Simulation summary

PBE predicts that an Ag_Co center in fluorite-type cobalt disilicide (Fm-3m, No. 225) (substituted fraction x = 1/8) has an energy of substitution of 2.85 eV.